## dicalcium nitride (No. 227)
r2SCAN results
mean net atomic charge of Ca from Bader analysis: 1.30 e
mean net atomic charge of N from Bader analysis: -2.09 e